First-principles data

| compound | functional | energy from the start [eV] |
|---|---|---|
| Si: silicon with 1 As added and 3 Si removed, in charge state −2, structure 36c629 | PBEsol | 0.00 |